Computed values

Ru(CH2CHCH2)/Ru(0001) / rev-vdW-DF2 (remark: this method missed its lab check) / reaction energy of formation from solid ruthenium, gaseous CH4 and gaseous H2 3.03 eV
BCl/W(110) / rev-vdW-DF2 (remark: this method missed its lab check) / ΔE_form with BH3, HCl and H2 gases as the energy reference -2.63 eV
N* on Mo(111) / RPBE//rev-vdW-DF2 (remark: the same calculation in rev-vdW-DF2 missed its lab check) / formation energy relative to NH3(g) and H2(g) -0.27 eV
Co(cyclo[C(CHCH3)CHCHCHCH])(EtCp) adsorbed on Si-terminated CoSi2(111) / r²SCAN+rVV10//rev-vdW-DF2 (remark: the same calculation in rev-vdW-DF2 missed its lab check) / reaction energy of formation from solid cobalt, gaseous CH4 and gaseous H2 14.72 eV
one added water molecule (whole or as two hydroxyls) in amorphous In-Ga oxide (In:Ga = 1:5), at a site beside a void where it rests at charge 0 as two hydroxyls, with O bonded to Ga at 1.92 Å, Ga at 2.02 Å, and O bonded to In at 2.18 Å, In at 2.21 Å, Fermi level at the conduction band minimum, against water vapour / HSE06 hybrid DFT (remark: a learned potential made the glass; not checked against measurements, and a related check on crystals missed; without dispersion; one site in one model) / E_form, charge state 0 -1.15 eV
CH2CH2OH adsorbed on Rh(111) precovered with 6.0 Cl per nm², 1.01 nm² cell / r²SCAN+rVV10//rev-vdW-DF2 (remark: the same calculation in rev-vdW-DF2 missed its lab check on clean surfaces; the slab's lower magnetic state isn't used) / ΔE_form with CH4, H2O and H2 gases as the energy reference 1.52 eV / change in adsorption energy relative to the clean surface (positive = weaker binding) 0.14 eV
SiF2CH3 adsorbed on Si-terminated TiSi2(111) (Strukturbericht C54) / RPBE//rev-vdW-DF2 (remark: the same calculation in rev-vdW-DF2 missed its lab check) / E_f (vs. CH4(g), SiH4(g), HF(g), H2(g)) -1.84 eV
(O2)_i in amorphous In–Ga–Zn–O (In:Ga:Zn = 2:1:1), at a site beside a void where it rests at charge 0 as a triplet O2 molecule, with O bonded to no metal, and O bonded to Zn at 2.38 Å, In at 2.63 Å, Fermi level at the conduction band minimum, against O2 gas / r2SCAN meta-GGA (remark: a learned potential made the glass; not checked against measurements, and a related check on crystals missed; without dispersion; one site in one model) / E_form, charge state 0 0.80 eV / E_form, charge state -1 0.39 eV / E_form, charge state -2 -0.27 eV
Hf(NH)Cl adsorbed on Hf/N-terminated HfN(100) / r²SCAN+rVV10//rev-vdW-DF2 (remark: the same calculation in rev-vdW-DF2 missed its lab check) / reaction energy to form it from solid hafnium and gaseous HCl, NH3 and H2 -3.72 eV
interstitial F in amorphous In-Zn oxide (In:Zn = 1:3), at a site where it rests at charge -1 as a fluoride ion, with F bonded to Zn at 2.04 Å, Zn at 2.11 Å, In at 2.56 Å, Fermi level at the conduction band minimum, against ½F2 / HSE06 hybrid DFT (remark: a learned potential made the glass; not checked against measurements; one site in one model) / E_form, charge state -1 -3.11 eV
CH2OH on Ru/Si-terminated RuSi(110) (CsCl prototype) / r²SCAN+rVV10//rev-vdW-DF2 (remark: the same calculation in rev-vdW-DF2 missed its lab check) / ΔE_form with CH4, H2O and H2 gases as the energy reference 1.41 eV
CH3NC(CH2)N(ads) on RuAl(100) with Al termination / optB88-vdW//rev-vdW-DF2 (remark: the same calculation in rev-vdW-DF2 missed its lab check) / ΔE_form with CH4, NH3 and H2 gases as the energy reference 1.70 eV
an interstitial O2 molecule in amorphous InGaZnO4 of low density (4.75 g/cm³), at a site beside a void where it rests at charge 0 as a triplet O2 molecule, with O bonded to no metal, and O bonded to no metal, Fermi level at the conduction band minimum, against O2 gas / HSE06 (relaxed in HSE06) (remark: a learned potential made the glass; not checked against measurements, and a related check on crystals missed; without dispersion; one site in one model) / E_form, charge state 0 -0.03 eV / E_form, charge state -1 -0.95 eV / E_form, charge state -2 -1.13 eV
Rh(C2H4)Cp adsorbed on Si-terminated MnP-type RhSi(011) (axes b < a < c) / r²SCAN+rVV10//rev-vdW-DF2 (remark: the same calculation in rev-vdW-DF2 missed its lab check) / reaction energy of formation from solid rhodium, gaseous CH4 and gaseous H2 7.12 eV
O interstitial in amorphous In-Zn-O (In:Zn = 1:2), at a site where it rests at charge 0 as a peroxide ion, with O bonded to Zn at 2.00 Å, Zn at 2.07 Å, In at 2.24 Å, and O bonded to In at 2.19 Å, In at 2.51 Å, Fermi level at the conduction band minimum, against ½O2 / DD-PBE0 (remark: a learned potential made the glass; not checked against measurements, and a related check on crystals missed; one site in one model) / E_form, charge state 0 0.60 eV / E_form, charge state -2 -1.50 eV
one N atom replacing one O atom in amorphous In-Ga-Zn oxide (In:Ga:Zn atomic ratio 1:3:2), at an O site originally bonded to Ga at 1.84 Å, Zn at 1.89 Å, In at 2.16 Å, Fermi level at the conduction band minimum, against ½N2 and ½O2 / r2SCAN meta-GGA (remark: a learned potential made the glass; not checked against measurements, and a related check on crystals missed; one site in one model; may include the glass's own relaxation) / E_form, charge state +1 5.66 eV / E_form, charge state -1 3.92 eV
Ir(CH3C(O)CC(CH3)O)(CO)2 adsorbed on Ir(111) precovered with 5.6 CO per nm², 1.61 nm² cell / optB88-vdW//rev-vdW-DF2 (remark: the same calculation in rev-vdW-DF2 missed its lab check on clean surfaces) / reaction energy to form it from solid iridium and gaseous CH4, H2O and H2 7.29 eV / change in adsorption energy relative to the clean surface (positive = weaker binding) 0.53 eV
CHCHCHC on Si-terminated tetragonal MoSi2(112) / r²SCAN+rVV10//rev-vdW-DF2 (remark: the same calculation in rev-vdW-DF2 missed its lab check) / formation energy relative to CH4(g) and H2(g) 4.85 eV
oxygen vacancy near the Si4O5N2/Si(001) interface, 0.6 Å into the amorphous Si4O5N2 from interface 1, at a site bonded to 2 Si, Fermi level at the VBM of Si, against O2 molecules / HSE06 hybrid DFT (remark: one site in one model; not checked against measurements) / E_form(q = +2) 6.44 eV / E_form(q = +1) 6.35 eV / E_form(q = 0) 5.72 eV / E_form(q = -1) 7.34 eV / E_form(q = -2) 9.28 eV
one F atom replacing one O atom in amorphous In-Ga-Zn oxide (In:Ga:Zn atomic ratio 5:1:6), at an O site originally bonded to Ga at 1.90 Å, Zn at 1.97 Å, In at 2.11 Å, Zn at 2.12 Å, Fermi level at the conduction band minimum, against ½F2 and ½O2 / HISS (remark: a learned potential made the glass; not checked against measurements; one site in one model) / E_form, charge state +1 -0.97 eV
O interstitial in amorphous In-Ga-O (In:Ga = 1:1), at a site where it rests at charge 0 as a peroxide ion, with O bonded to Ga at 1.93 Å, Ga at 1.94 Å, and O bonded to Ga at 1.98 Å, In at 2.15 Å, Fermi level at the conduction band minimum, against ½O2 / r2SCAN meta-GGA (remark: a learned potential made the glass; not checked against measurements, and a related check on crystals missed; a single hole may be bound too weakly; one site in one model; includes a lasting rearrangement of the glass) / E_form, charge state -1 -0.30 eV
MoF2 adsorbate on the mixed molybdenum/nitrogen termination of beta-Mo2N(001) / optB88-vdW//rev-vdW-DF2 (remark: the same calculation in rev-vdW-DF2 missed its lab check) / reaction energy of formation from solid molybdenum, gaseous HF and gaseous H2 -2.11 eV
extra O atom at an interstitial site near the SiO2/Si3N4 interface, 3.2 Å into the amorphous Si3N4 from interface 1, bonded to 2 Si at charge 0, bonded to 2 Si at charge -2, Fermi level at the VBM of amorphous Si3N4, against O2 molecules / HSE06 hybrid DFT (remark: one site in one model; not checked against measurements) / E_form(q = 0) -3.29 eV
BC adsorbed on Al/Ni-terminated NiAl(110) / rev-vdW-DF2 (remark: this method missed its lab check) / ΔE_form with BH3, CH4 and H2 gases as the energy reference 1.63 eV